DFT results

BiSbSeTe2, sheet | GGA-PBEsol | electron affinity χ 4.48 eV
hexagonal La$_{2}$O$_{3}$(0001) slab [P$\bar{3}$m1, trigonal], 6.0 Å film | WC | electron affinity χ 1.33 eV [lab value: La2O3 (P-3m1): electron affinity = 1.9 eV]
Si$_{3}$Ge$_{2}$Sn(010) slab [Imm2, orthorhombic], 6.0 Å film, hydrogen-capped | GGA-PBE | electron affinity χ 3.24 eV
LiSbSe2, S substituting for Se (6-fold site) in a sheet, 1 in 16 | PBE+D3(BJ) | electron affinity χ 4.39 eV
Ga$_{6}$Te$_{2}$SeS$_{3}$, 2D sheet | GGA-PBEsol | electron affinity χ 4.09 eV
β-NaAlO$_{2}$(010) slab, 7.1 Å film | AM05 | electron affinity χ 2.50 eV
InAlN2, (010) film, about 12 Å thick (on the ordered crystal's own axes) | HSE06@PBE | electron affinity χ 3.91 eV
Re$_{3}$Se$_{4}$Cl [P$\bar{1}$, triclinic], 2D sheet, 2 layers | PBE+D3(BJ) | electron affinity χ 5.15 eV